monolayer GeS on Pt(100) by r²SCAN+rVV10 with HSE06 band edges (remark: the sheet didn't stay whole; this method failed a lab check: a barrier's change between two contacts, against spectra) => E_c − E_F at the interface 1.01 eV, E_F − E_v at the interface 1.39 eV